crystal & space group & case & functional & calculated minimum direct energy gap [eV] \\
\hline
Ta3O7F(0 1 0) surface & #65 & 16.0 Å slab & HSE06 & 4.125 \\